Calculated properties

Calculations on BH₂F* → BH₂* + F* on Mo(110) with RPBE//rev-vdW-DF2 (remark: not checked against measurements) yield a reaction energy for separately adsorbed reactants and products of -0.19 eV.
Calculations on the reaction C5H13O2Si* → C3H7* + C2H6O2Si* at a full inhibitor layer of trimethoxy(propyl)silane (bound by Si(nPr)(OMe)3 → SiC5H13O2* + CH2O* + ½ H2; 2.0 per nm²) on W (110), bare (1.48 nm² supercell) with RPBE//r2SCAN+rVV10 (remark: r2SCAN+rVV10 missed its lab check on layers' densities and losses; the products may lie far above their lowest places) yield a ΔEr (products adsorbed on the surface) of 1.14 eV.
With HSE06-D3(BJ)//r2SCAN+rVV10, we obtain for the reaction Cl* + H* → HCl(g) (recombinative desorption) at neighbouring atoms of two dimers in one row (Ge-Cl and Ge-H) on otherwise clean Si(001)-2×1, with its top three layers of Ge (2.36 nm² surface cell) (remark: not checked against measurements; a state with two lone dangling bonds may have a lower, spin-polarized form) an overall reaction energy, products separated of 1.66 eV, a reaction energy ΔE before by-product desorption, products adsorbed of 1.23 eV and an energy needed to release the adsorbed product into the gas phase of 0.43 eV.
Calculations on the reaction P-O + H2O → P-OH + H-O of one molecule with one P-O bond in Si₃₂P₄O₇₄ model of phosphosilicate glass with one phosphorus atom per eight silicon atoms (at one 1.58 Å bond picked for a low transition state and for a low product, with the attacked P bonded to 4 O, and the leaving O to 1 P and 1 Si at an angle of 147° to the bond) with rev-vdW-DF2 on r2SCAN+rVV10 geometries (remark: the same calculation in r2SCAN+rVV10 missed its lab check on reaction energies; the glass is a bond-switching model; other bonds change too) yield a reaction energy relative to the gas-phase molecule and the pristine glass (negative = exothermic) of -0.70 eV.
Calculations on dissociation of adsorbed N(CH₃)₂ into CH₃NCH₂* and H* on Si-terminated t-MoSi₂(112) (tetragonal) with optB88-vdW//rev-vdW-DF2 (remark: not checked against measurements) yield a reaction energy for separately adsorbed reactants and products of 0.31 eV.
With optB88-vdW//rev-vdW-DF2, we obtain for the formation of RuCl(CO)₃* and SiCl₄* from RuCl₂(CO)₃* and SiCl₃* on the Ru/Si-terminated (110) facet of CsCl-structured RuSi (remark: this method puts whole depositions too far uphill) a reaction energy for separately adsorbed reactants and products of 0.83 eV.
Calculations on the reaction Ti(CH3CH(CH3)O)2* → Ti(CH3CH(CH3)O)(CH3C(CH3)O)* + H* on Si-terminated C49-TiSi2(021) (axes a < c < b) with optB88-vdW//rev-vdW-DF2 (remark: this method puts whole depositions too far uphill; the surface itself rearranges) yield a reaction energy for separately adsorbed reactants and products of -0.19 eV.
Calculations on the etch step *NiF + *F → NiF2(g) (the Ni is an adatom, and takes F from the terrace) on NiAl(110) with 4.3 fluorine atoms per square nanometre on the terrace (0.92 nm² surface cell) with rev-vdW-DF2//r2SCAN+rVV10 (remark: not checked against measurements) yield an E_rxn to the adsorbed product state of 0.10 eV and a reaction energy to the adsorbed product in its most stable configuration found of 0.10 eV.
With optB88-vdW//rev-vdW-DF2, we obtain for the reaction Mo(NH2)Cp2* → MoCp2(NH)* + H* on Mo/N-terminated β-Mo2N(001) (remark: this method puts whole depositions too far uphill; the program warned about an electronic state) a reaction energy for separately adsorbed reactants and products of -0.08 eV.
Calculations on the reaction Rh(acac)(CO)2* → Rh(acac)(CO)* + CO* on Rh(111) (acac: acetylacetonate) with rev-vdW-DF2 (remark: this method puts whole depositions too far uphill) yield a reaction energy for separately adsorbed reactants and products of -0.12 eV.
With ωB97M-V//r2SCAN+rVV10, we obtain for the reaction [C2H3O2]* + HfCl4 → Cl* + [C2H3O2]HfCl3* at a full inhibitor layer of acetic acid (bound by AcOH + OH* → C2H3O2* + H2O; 4.1 per nm²), less one molecule per cell, on amorphous MoO₃ with 4.1 OH/nm² (model of the native oxide on Mo) (1.46 nm² supercell) (remark: not checked against measurements; a structure isn't fully relaxed; one patch of a glass that a learned potential made; other bonds change too; the reference layer relaxed to a lower form) an energy change of reaction from isolated reactants to adsorbed products of -1.27 eV.
Calculations on the reaction N-H* + Ru(EtCp)2 → N-Ru(EtCp)* + EtCpH (Ru(EtCp)2 = bis(ethylcyclopentadienyl)ruthenium) at a full inhibitor layer of methanesulfonic acid (bound by MeSO3H + NH2* → CH3SO3* + NH3; 3.4 per nm²), less one molecule per cell, on a-Si₃N₄ slab terminated by NH₂ (4.3 nm⁻²) and NH (4.3 nm⁻²) (1.16 nm² supercell) with HSE06-D3(BJ)//r2SCAN+rVV10 (remark: not checked against measurements; its edge-sharing tetrahedra may be unusually reactive; one patch of a glass that a learned potential made; the separated products may be too high; the slab has a lower form) yield an E(separated products) − E(separated reactants) of 2.30 eV.
With r2SCAN+rVV10, we obtain for the reaction Mo(CO)6 → Mo(CO)5* + CO at a full inhibitor layer of hexanethiol (bound by HexSH + OH* → C6H13S* + H2O; 4.5 per nm²), less one molecule per cell, on amorphous Al₂O₃ with 7.2 OH/nm² (1.11 nm² supercell) (remark: not checked against measurements; one patch of a glass that a learned potential made; the slab has a lower form) an E(separated products) − E(separated reactants) of 0.98 eV.
With r2SCAN+rVV10//rev-vdW-DF2, we obtain for the reaction TiCl2* + H* → TiCl* + HCl* on Al-terminated γ-TiAl(110) (remark: this method puts whole depositions too far uphill; the energy of spin polarization is rev-vdW-DF2's; the slab's lower magnetic state isn't used) a reaction energy for separately adsorbed reactants and products of 2.65 eV.
With HSE06-D3(BJ)//r2SCAN+rVV10, we obtain for the ligand transfer F* + Al(CH3)3 → CH3* + AlF(CH3)2, which hands CH3 to a top Ca atom (originally bonded to 7 F) on (111) surface of CaF₂ (1.52 nm² surface cell) (remark: not checked against measurements; the ligand ends on another atom) an energy of reaction between the separated reactants and the separated products of 1.04 eV.
With optB88-vdW//rev-vdW-DF2, we obtain for the reaction Ti(N(CH3)2)2Cp(NH)* + H* → Ti(N(CH3)2)Cp(NH)* + HN(CH3)2* on N/Ti-terminated TiN(100) (remark: this method puts whole depositions too far uphill) a reaction energy for separately adsorbed reactants and products of -1.17 eV.